Simulation summary

With harmonic transition-state theory on RPBE//rev-vdW-DF2, we obtain for RhCl(CO)₂* → Rh(CO)₂* + Cl* on Rh(111) precovered with 7.9 CO/nm² (supercell area of 1.01 nm²) (remark: the barrier may be too high, as the path starts above the reactants' lowest state; the layer rearranges into a higher form than its reference, and a lower one may exist; any barrier to entering the layer is left out; may be too fast, as any rise to the separated fragments isn't counted) a log10 of the probability of reaction per impinging gas molecule at 300 °C, provided the layer does not block it of -8.4. With HSE06 on r²SCAN geometries, we obtain for an O atom (neighbours Ga at 1.85 Å (which has 3 O), Ga at 1.88 Å (4 O), In at 2.27 Å (5 O); 2.92 Å from the defect) at an O vacancy (charge +1; the missing O was bonded to 2 Ga and 1 Zn; nearest metals Ga at 1.7 Å, Ga at 1.9 Å, Zn at 2.3 Å, Ga at 3.6 Å and In at 3.8 Å) in low-density a-InGaZnO₄ model with ρ = 4.75 g·cm⁻³ (remark: a learned potential made the glass; this form is never the stable one in HSE06) a s-channel spin population in the atom's projector augmented-wave sphere of 0.006 electrons and a p spin population ρ_p inside the atom's PAW sphere of 0.049 electrons. Calculations on Sn at the Cu(111)/β-Si₃N₄(0001) coincidence interface (1 solute per 0.50 nm², 9:1 surface unit cell match, twist angle 0°, Si₃N₄ strain -0.3% and -0.3%) with RPBE (remark: not checked against measurements; an idealized interface, with no sites tried inside the Si3N4) yield an E_seg,min (from a bulk Cu substitutional site, negative if bound) of -0.45 eV. With transition-state theory on HSE06-D3(BJ)//r²SCAN+rVV10, we obtain for the reaction O-H* + MoO2Cl2 → O-MoO2Cl* + HCl at a full inhibitor layer of ethanol (bound by EtOH + OH* → C2H5O* + H2O; 4.5 per nm²), less one molecule per cell, on hydroxylated m-ZrO₂(1̄11), bridging OH coverage 4.5 nm⁻² (A = 1.33 nm², P = 10 Pa) (remark: not checked against measurements; a higher saddle may lie on the way; an unconfirmed saddle; with estimated vibrations) an activation energy for reaction out of the adsorbed state from the Arrhenius equation at 400 °C of 0.44 eV, a log10 of the rate constant from the adsorbed state in s⁻¹ at 400 °C of 10.0 and a log10 of the reaction probability per impingement at T = 400 °C of 0.0. With HSE06 hybrid DFT, we obtain for a vacancy of Si next to a vacancy of Si in diamond cubic Si (Fd-3m) (net spin 1 μB at charge +1 and 0 μB at charge 0) (remark: may be a broken-symmetry spin state; other motions may carry the capture; such barriers missed their lab check, and real ones can be far lower) an activation barrier for capture of an electron at charge +1, Marcus model of 1.65 eV. With scalar-relativistic PBE0, we obtain for the B–Ti pair (neutral atoms, isolated) (lowest potential curve found, separated-atom asymptote set to zero) (remark: not checked against measurements) an interatomic potential energy U(r) at r = 0.35 Å of 724.1 eV, an interatomic potential energy U(r) at r = 0.4 Å of 519.1 eV, an interatomic potential energy U(r) at r = 0.45 Å of 385.1 eV, an interatomic potential energy U(r) at r = 0.5 Å of 292.6 eV, an interatomic potential energy U(r) at r = 0.6 Å of 172.3 eV and an interatomic potential energy U(r) at r = 0.7 Å of 99.20 eV. With ωB97M-V/C-PCM//B3LYP-D4, we obtain for the Si(OH)₂F-NHSiH₃ + H2O reaction in aqueous solution (Si–N cleavage, silicon nitride cluster model) (+3 explicit H2O, pure H2O, associative) (remark: this method missed its lab check) a Gibbs free energy change at 25 °C on going from the separated reactants to transition state 4 (breaking of the Si-N bond) of 12.4 kJ/mol and a ΔG(separated reactants → product complex) at 25 °C of -13.0 kJ/mol. Calculations on an interstitial H atom in diamond-cubic germanium (Fd3̄m, #227) (lowest-energy configuration for each charge state) with HSE06 hybrid DFT yield a trap level E_t − E_v (+/-) of 0.45 eV, a pressure coefficient of the (+1/-1) charge transition level with respect to the valence band edge of -25 meV/GPa and a linear pressure coefficient of E_CBM − ε(+1/-1) of 76 meV/GPa. Calculations on an ordered monolayer of the thiol C12H26S (R-SH → RS* + H*, R = dodecyl, H* on a surface anion) on adsorbate-free AlN(101̄0) with rev-vdW-DF2 (remark: not checked against measurements; a small difference, which magnifies errors) yield a ΔE per added molecule (2.59 → 3.24 molecules/nm², ΔE < 0 favorable) of -4.0 eV and a ΔE per added molecule (3.24 → 4.32 molecules/nm², ΔE < 0 favorable) of -3.7 eV. Calculations on slip by 1/3[21̄1̄0] on the (0001) plane in Ru (ruthenium metal) (P6₃/mmc, #194) with r2SCAN meta-GGA (remark: not checked against measurements) yield an unstable stacking-fault energy, relaxed only along the normal of 1547 mJ/m², a position of the unstable stacking fault as a fraction of the slip vector (normal relaxation only) of 0.5 and a theoretical shear strength from the maximum slope of the γ-surface slip path, with relaxation only perpendicular to the slip plane of 22.88 GPa. Calculations on the gas-phase reaction CH3I → CH2I + H with a collision-limit estimate on r²SCAN-D4//PBE0-D3(BJ) (remark: not checked against measurements) yield a maximum possible log10 k∞ at 200 °C, k∞ in s⁻¹ of -26.9, a maximum possible log10 k∞ at 300 °C, k∞ in s⁻¹ of -19.2 and a maximum possible log10 k∞ at 400 °C, k∞ in s⁻¹ of -13.7. Calculations on a-SiOC with 9% C and no H, with a single Mo interstitial (defect charge +1, E_F at mid-gap, mean over cells (lowest-energy site in each)) with DD-PBE0 on r²SCAN geometries (remark: not checked against measurements; the glass is a bond-switching model) yield a solution energy relative to a free Mo atom of -1.50 eV. With r2SCAN meta-GGA, we obtain for an O atom (bonded to 1 Ga and 2 Zn; 3.47 Å from the defect) at interstitial H (charge +1; as a hydroxyl; nearest metals Zn at 2.2 Å, Zn at 2.4 Å, Zn at 2.4 Å, Ga at 2.6 Å and Zn at 2.8 Å) in amorphous phase of In-Ga-Zn-O with 1:3:6 cation stoichiometry (remark: not checked against measurements; a learned potential made the glass; includes a lasting rearrangement of the glass; without the cell's charged background, about 0.2 eV higher per unit of positive charge; with the core hole its sign may differ) an initial-state oxygen 1s core-electron binding energy minus its mean value in the film without defects of -0.32 eV and an O 1s binding energy shift in the initial-state approximation, relative to the same atom without the defect of 0.16 eV. With HSE06 on r²SCAN geometries, we obtain for an O atom (bonded to 1 In, 1 Ga and 2 Zn; 2.93 Å from the defect) at an O vacancy holding one H (charge +1; as H on metal; the missing O was bonded to 1 Ga and 2 Zn; nearest metals Ga at 1.8 Å, Zn at 2.0 Å, Zn at 2.5 Å, Zn at 3.5 Å and Zn at 3.7 Å) in amorphous In-Ga-Zn oxide (In:Ga:Zn = 1:1:2) (remark: such values missed their lab check; a learned potential made the glass) a nuclear quadrupole coupling constant C_Q of ¹⁷O of 2.40 MHz. With r²SCAN+rVV10//rev-vdW-DF2, we obtain for the reaction Mo(N(CH3)2)2(NH)* → Mo(N(CH3)2)2N* + H* on Mo/N-terminated β-Mo2N(001) (remark: this method puts whole depositions too far uphill) an energy change of the surface reaction, each species adsorbed on its own of -0.36 eV. Calculations on wurtzite AlN alloyed with Li and Ti at 2.08% and 4.17% of the cation sites, respectively (fully relaxed, single Al₄₅Ti₂LiN₄₈ SQS) with r²SCAN+rVV10 yield a piezoelectrically stiffened longitudinal sound velocity along the c axis of 10.72 km/s. Calculations on interstitial F in wurtzite CdS (P63mc) with r²SCAN+rVV10 yield a Bader charge on F for defect charge state q = +1 of -0.67 e and a Bader charge on F for defect charge state q = -1 of -0.82 e. Calculations on SiGe (F-43m) with Ga on 0.926% of the Ge sites (2.2×10²⁰ cm⁻³) (ordered alloy, periodic array of neutral dopants, at the undoped r2SCAN lattice, no spin-orbit coupling) with r2SCAN meta-GGA (remark: not checked against measurements) yield a L-valley offset from the conduction band edge in the undoped material of 0.421 eV and a doping-induced change in the conduction valley offset E_L − E_c of 0.002 eV. With r2SCAN meta-GGA, we obtain for an In atom (with a share of the trapped electrons; neighbours O at 2.05, 2.14, 2.15 and 2.37 Å; nearest metal In at 2.82 Å; 5.1 Å from the defect) at interstitial H (charge -1; as a hydroxyl; nearest metals Zn at 2.3 Å, In at 2.4 Å, In at 2.7 Å, In at 2.8 Å and In at 3.0 Å) in amorphous phase of In-Ga-Zn-O with 3:1:2 cation stoichiometry (remark: such values missed their lab check, which had only other elements; a learned potential made the glass; metals trap two of the electrons, and in HSE06 such forms are almost never as stable as charge +1; includes a lasting rearrangement of the glass) a ¹¹⁵In NQCC (C_Q) of -345 MHz and an electric field gradient asymmetry parameter of 0.22. With ωB97X-D3(BJ), we obtain for gaseous InMe3(thf)⁺ (doublet, cation of: trimethyl(tetrahydrofuran)indium) a max. Hirshfeld spin population per Me ligand of 0.80 and a Hirshfeld spin population on the tetrahydrofuran ligand of 0.01. Calculations on Ir (iridium) (Fm3̄m, #225) (relaxed [100] tensile loading at a fixed hydrostatic pressure of −2 GPa, stress and strain measured from equilibrium at that pressure) with r2SCAN meta-GGA (remark: past the first instability in r2SCAN) yield a stiffness of the softest long-wavelength acoustic mode at a tensile strain of 12.5% of 90.8 GPa, a stiffness of the softest long-wavelength acoustic mode at a tensile strain of 15% of 60.0 GPa and a stiffness of the softest long-wavelength acoustic mode at a tensile strain of 17.5% of 27.2 GPa. Calculations on a surface N atom (bonded to 2 Si, and to C of the adsorbate; 0.3 Å below the adsorbate-free surface's top heavy atom; one of 2 alike) beside intact adsorbed aniline on bare β-Si3N4(0001) (coverage 0.67 per nm²) with PBEsol ΔSCF on r²SCAN+rVV10 geometries (remark: its lab check passed, but had no case like this; the surface is metastable, as it has a lower form) yield a N 1s BE (vs. E_vac of the adsorbate-free surface, one-point calibration to experiment) of 403.15 eV and a N 1s CLS relative to the substrate component of 0.34 eV. Calculations on one additional Mg atom in an amorphous SiOₓ network with x = 1.5 (q = +1, average of the lowest-energy sites of the cells) with r2SCAN meta-GGA (remark: this method missed its lab check; the glass is a bond-switching model) yield a nearest-neighbour distance from Mg of 2.06 Å. Calculations on the reaction O-H* + Ru(tmm)(CO)3 → O-Ru(CO)3(tmm·H)* (Ru(tmm)(CO)3 = tricarbonyl(trimethylenemethane)ruthenium) at a full inhibitor layer of bis(dimethylamino)dimethylsilane (bound by SiMe2(NMe2)2 + H* → SiC4H12N* + C2H7N; 1.4 per nm²) on Cu₂O(100) with 5.6×10¹⁴ cm⁻² bridging OH (copper native oxide model) (A = 1.43 nm², P = 10 Pa) with transition-state theory on r²SCAN+rVV10 (remark: not checked against measurements; with estimated vibrations) yield a log10 of the prefactor of the reaction from the adsorbed state in s⁻¹ at 250 °C of 12.9 and a log10 of the rate constant from the adsorbed state in s⁻¹ at 250 °C of 0.3. Calculations on the dangling orbital on indium coordinated by two P and one O in the vicinity of the interface that HfO₂ forms with the In-terminated (001) surface of InP (0.9 Å into the InP from interface 2, the lower cation-terminated (001) face of InP against HfO2, total charge +1, reaction: In-H + H in a bond of the channel → bare In + H2) with HSE06 hybrid DFT (remark: one path at one site in one model; the bonds that change differ from those named; the products have a lower arrangement; not checked against measurements) yield a reverse reaction barrier of 1.25 eV. With transition-state theory on optB88-vdW//r²SCAN+rVV10, we obtain for the reaction O-H* + CoCp2 → O-Co(C5H5)* + CpH (CoCp2 = bis(cyclopentadienyl)cobalt) at a full inhibitor layer of acetic acid (bound by AcOH + OH* → C2H3O2* + H2O; 0.7 per nm²) on methyl-terminated amorphous SiO₂ with residual OH (2.8 Si-CH₃ and 1.4 OH per nm²), a model of SiOCH (A = 1.45 nm², P = 10 Pa) (remark: not checked against measurements; one patch of a glass that a learned potential made; the slab may have a lower form; with estimated vibrations) an Arrhenius activation energy for product desorption into the gas phase at 250 °C of 1.11 eV and a log10(k_des/s⁻¹) of the gaseous product at 250 °C of 8.5. With r²SCAN on r²SCAN+rVV10 geometries, we obtain for an N atom (bonded to 2 H and C, and to Mo of the surface) of intact adsorbed BuNH2 on Mo(110), with half a layer of O in threefold hollows (2×1) (coverage 0.89 per nm²) a Bader charge on N in the ground state of -1.20 e, a final-state Bader charge of N, including the core-hole charge of -1.28 e and a gain in QTAIM electron population of the adsorbate due to the core hole (exaggerates the charge transfer) of 0.35. Calculations on the gas-phase reaction Al(CH3)3 + Si(OH)2(OSiH3)2 → Al(OSi(OH)(OSiH3)2)(CH3)2 + CH4 (second reactant: a molecular model of a geminal silanol; surface modeled: silica) with ωB97X-D3(BJ) yield a H-C distance (new bond, second product) of 1.10 Å and a Mayer bond order of the new H-C bond in the second product of 1.00. Calculations on dichlorobis(cyclopentadienyl)hafnium adsorbed on TiN(111) with a full monolayer of O at the next-layer N lattice sites and 1/3 ML H bonded to O (A = 0.93 nm², P = 10 Pa) with transition-state theory on r²SCAN+rVV10 (remark: not checked against measurements) yield a base-10 logarithm of the equilibrium fractional coverage of the intact adsorbate at 250 °C, without reactions of -4.6. Calculations on a free-standing (001) film of 8 cation layers cut from tetragonal (P42/nmc) HfO2 (indexed on a 3.6 × 3.6 × 5.2 Å cell, with 2 H2O taken up on each face per 25 Å² cell) with one-shot HSE06 on r²SCAN+rVV10 orbitals and geometries (remark: not checked against measurements; it may have no barrier to the lower form; sensitive to the arrangement of H; only metastable) yield an ionisation energy change ΔIE from the bare film (bulk band-edge reference, two-face average) of -1.59 eV. With ωB97M-V/SMD//B3LYP-D4, we obtain for neutral hydrolysis of the B-F bond of [B(OH)₃-F]⁻ in water (3 further explicit waters, in pure water, dissociative path) (remark: this method missed its lab check) a Gibbs free energy barrier at 25 °C (largest rise from the reactants or any preceding minimum) of 41.3 kJ/mol and a log10 of the per-bond transition state theory rate in s⁻¹ at 25 °C in pure H2O of 5.6. Calculations on a Ga atom (bonded to 5 O; to 6 O without the defect; 2.47 Å from the defect) at an O vacancy (charge 0; the missing O was bonded to 2 In and 2 Ga; nearest metals Ga at 1.5 Å, In at 1.9 Å, In at 2.3 Å, Ga at 2.5 Å and Ga at 3.4 Å) in In-Ga-O in the amorphous phase (In:Ga at. ratio 1:2) with HSE06 on r²SCAN geometries (remark: such values missed their lab check; a learned potential made the glass; the sign means little, as η is near 1) yield a ⁷¹Ga NMR quadrupolar coupling parameter C_Q of -20.2 MHz.